triclinic Ni2Cu13 in #2, (001) surface plane, 13.9 Å slab | PBEsol | DOS within ~0.2 eV of EF 0.433 states/eV per atom
trigonal MgLaNi2Ga2 in #164 | LDA | DOS within ~0.2 eV of EF 0.630 states/eV per atom
hexagonal Hf2AlB6 in #191, (10-10) surface plane, 18.5 Å slab | PBEsol | DOS within ~0.2 eV of EF 0.246 states/eV per atom
cubic CeCu2In in #225, (110) surface plane, 4.7 Å slab | LDA+SOC | DOS within ~0.2 eV of EF 3.019 states/eV per atom | max. atomic spin moment ms 0.728 Bohr magnetons | maximum on-site orbital magnetic moment (absolute value) 1.066 Bohr magnetons
TaRh2Al in P4/mmm | HSE06 | DOS within ~0.2 eV of EF 0.408 states/eV per atom | avg. Fermi velocity vF 7.234 10⁵ m/s
V2Ru, (0001)-oriented film, ~13 Å thick ({111} of the parent cubic lattice) | PBEsol | DOS within ~0.2 eV of EF 0.949 states/eV per atom
tetragonal V2PtSi2 in #127 | PBEsol | DOS within ~0.2 eV of EF 0.805 states/eV per atom | Hill-averaged shear modulus GH 106.5 GPa | VRH Young's modulus 272.8 GPa | C11 362.0 GPa | C12 173.0 GPa | C13 153.8 GPa
HfZrRuRh in F-43m, (110) surface, 6.9 Å film | PBEsol (remark: doubtful) | DOS within ~0.2 eV of EF 0.600 states/eV per atom
tetragonal LaCoIrGe2 in #119, (100) surface plane, 8.2 Å slab | HSE06 | DOS within ~0.2 eV of EF 0.290 states/eV per atom
trigonal Ag7Cu2 in #164, (10-11) surface plane, 9.7 Å slab | HISS | DOS within ~0.2 eV of EF 0.233 states/eV per atom
V2O3 in R-3 | vdW-DF | DOS within ~0.2 eV of EF 0.690 states/eV per atom | DOS spin polarization near EF 17.46 % | max. atomic spin moment ms 1.538 Bohr magnetons [experimental value: V2O3 (monoclinic, C2/c): ordered moment = 1.25 μB (for V, antiferromagnetic phase)]
Zr2CrN3 in Immm, (001) surface, 9.3 Å film | LDA | DOS within ~0.2 eV of EF 0.347 states/eV per atom | DOS spin polarization near EF 3.34 % | max. atomic spin moment ms 2.786 Bohr magnetons
monoclinic Pd2Au2Cu in #12, (110) surface plane, 3.5 Å slab | HSE06 | DOS within ~0.2 eV of EF 0.263 states/eV per atom
monoclinic Au3In2Sn in #11, (010) surface plane, 3.8 Å slab | PBEsol (remark: doubtful) | DOS within ~0.2 eV of EF 0.481 states/eV per atom
rhombohedral IrPtTe6 in #148 | OFR2 | DOS within ~0.2 eV of EF 0.403 states/eV per atom
LaIrNi2 in R3m, (11-20) surface, 4.2 Å film | LDA | DOS within ~0.2 eV of EF 1.436 states/eV per atom